Calculated properties

GFN1-xTB (tight binding) gives TlTi5Se8 [C2/m] (at a pressure of 3 GPa) (remark: doubtful: it relaxed to a cell whose proportions differ from the given one's by over 8%) a density of states within about 0.4 eV of the Fermi level of 1.641 states/eV per atom.
DFT-PBEsol predicts that Pb2Si6CGe7 [P3m1] (at 1.5 GPa) has a change in volume of -2.005 %.